Computed values

Task: estimate the DFT-LDA result for trigonal VTe2 (vanadium ditelluride) in P-3m1, #164.
Answer: density of states within about 0.4 eV of the Fermi level 0.982 states/eV per atom, spin polarisation near the Fermi level 44.69 % and largest spin moment on one atom 1.126 μB

Task: estimate the PBEsol+SOC result for antiperovskite Fe3PtN.
Answer: density of states within about 0.4 eV of the Fermi level 0.917 states/eV per atom, largest spin moment on one atom 2.522 μB and largest orbital moment on one atom, in size 0.133 μB

Task: estimate the HSE result for Mo at the Ti position (Mo_{Ti}) in cubic Ti3Pt intermetallic in Pm-3n, #223 (1/24 substitution).
Answer: density of states within about 0.4 eV of the Fermi level 0.800 states/eV per atom

Task: estimate the AM05 result for tetragonal CaAg2Si2 (calcium silver silicide) in I4/mmm, #139.
Answer: density of states within about 0.4 eV of the Fermi level 0.291 states/eV per atom

Q: What does GGA-PBEsol give for Sn at the Zr position (Sn_{Zr}) in monoclinic ZrSi2 (zirconium disilicide) in C2/c, #15 (1/10 substitution)?
A: The density of states within about 0.4 eV of the Fermi level is 0.259 states/eV per atom.

Q: What does DFT-LDA give for Sc6Ga2O in Fm-3m?
A: The density of states within about 0.4 eV of the Fermi level is 0.992 states/eV per atom.

Task: estimate the r²SCAN result for tetragonal La5Ag2Sn intermetallic in I4/mcm, #140.
Answer: density of states within about 0.4 eV of the Fermi level 1.194 states/eV per atom

Q: What does HSE03 give for tetragonal La3 N3 Ni2 Sb2 in I4/mmm, #139?
A: The density of states within about 0.4 eV of the Fermi level is 0.206 states/eV per atom.

Q: What does GGA-PBEsol give for Cd at the Cu position (Cd_{Cu}) in η-Ti4Cu2O (1/8 substitution)?
A: The density of states within about 0.4 eV of the Fermi level is 0.893 states/eV per atom, the net spin moment of the cell is 0.000 μB and the largest spin moment on one atom is 0.000 μB.

Q: What does HSE give for Cu at the Pt position (Cu_{Pt}) in orthorhombic platinum silicide (dopant: Cu, 12.5%)?
A: The density of states within about 0.4 eV of the Fermi level is 0.201 states/eV per atom.

Task: estimate the BLYP result for monoclinic SnZr2MoS8 (tin zirconium molybdenum sulfide) in C2/m, #12.
Answer: density of states within about 0.4 eV of the Fermi level 0.418 states/eV per atom

Task: estimate the r²SCAN result for orthorhombic La5Co2Ge (lanthanum cobalt germanide) in Fmmm, #69.
Answer: density of states within about 0.4 eV of the Fermi level 0.878 states/eV per atom

Task: estimate the GGA-PBEsol result for a neutral Ag-site vacancy (V_{Ag}) in tetragonal Sc4Ir3Ag intermetallic in P4/mmm, #123 (32-atom supercell) (remark: doubtful).
Answer: density of states within about 0.4 eV of the Fermi level 0.503 states/eV per atom

Task: estimate the HSE03 result for a neutral Mg-site vacancy (V_{Mg}) (8-fold site) in tetragonal Mg4Sc5Au intermetallic in P4/mmm, #123 (40-atom supercell).
Answer: density of states within about 0.4 eV of the Fermi level 0.814 states/eV per atom

Task: estimate the GGA-PBEsol result for tetragonal SrAuIn2Ge (strontium gold indium germanide) in I4mm, #107.
Answer: density of states within about 0.4 eV of the Fermi level 0.302 states/eV per atom

Q: What does r²SCAN give for neutral interstitial C (C_{i}) in monoclinic HfTa2Nb2C5 (hafnium tantalum niobium carbide) in C2/m, #12 (30-atom supercell)?
A: The density of states within about 0.4 eV of the Fermi level is 0.286 states/eV per atom.

Q: What does r²SCAN give for a neutral Ni-on-Ag antisite defect (Ni_{Ag}) in orthorhombic Ag2Cu3NiSn2 intermetallic in Pmm2, #25 (32-atom supercell)?
A: The density of states within about 0.4 eV of the Fermi level is 0.377 states/eV per atom.

Q: What does HSEsol give for monoclinic ordered Sr0.5Ca0.5Si0.25Ge0.75N in Pm, #6?
A: The density of states within about 0.4 eV of the Fermi level is 0.157 states/eV per atom.

Task: estimate the BEEF-vdW result for LaIr2CoAl4 in R-3m.
Answer: density of states within about 0.4 eV of the Fermi level 0.458 states/eV per atom

Task: estimate the GGA-PBEsol result for vanadium at the W position in tetragonal WGe2 (tungsten digermanide) in I4/mmm, #139 (1/9 substitution).
Answer: density of states within about 0.4 eV of the Fermi level 0.298 states/eV per atom

Q: What does GGA-PBEsol give for a neutral Zr-on-Hf antisite defect (Zr_{Hf}) in tetragonal HfZrAuAg intermetallic in P4mm, #99 (32-atom supercell)?
A: The density of states within about 0.4 eV of the Fermi level is 0.517 states/eV per atom.

Task: estimate the GGA-PBEsol result for Cu at the Cd position (Cu_{Cd}) in NaCl-type cadmium selenide (1/16 substitution).
Answer: density of states within about 0.4 eV of the Fermi level 0.229 states/eV per atom

Task: estimate the r2SCAN+SOC result for rhombohedral Ta5V2C7 (tantalum vanadium carbide) in R-3m, #166.
Answer: density of states within about 0.4 eV of the Fermi level 0.368 states/eV per atom

Task: estimate the GGA-PBEsol result for a neutral Ru-on-Ni antisite defect (Ru_{Ni}) in tetragonal RuPt2NiAl4 intermetallic in I4/mmm, #139 (32-atom supercell).
Answer: density of states within about 0.4 eV of the Fermi level 0.308 states/eV per atom